First-principles data

Q: What does r²SCAN give for MgNd2Ge2 (P4/mbm, no. 127)?
A: The electron–phonon coupling constant times mean square phonon energy in r2SCAN is 78 meV² and the logarithmic average phonon frequency ω_log in r2SCAN is 15.5 meV.

Task: estimate the r2SCAN+rVV10 result for a (0001)-oriented barium zincate surface (P3121, no. 152).
Answer: specific surface energy 1.1 J/m²

Q: What does linear response in r2SCAN give for VTi2C3 (Immm, no. 71)?
A: The dimensionless e-ph coupling constant is 0.54.

Q: What does r²SCAN give for HgMgSi2P4 (I-4, no. 82) (temperature: 900, carriers: holes, doping: 19)?
A: The AMSET input longitudinal modulus is 139 GPa.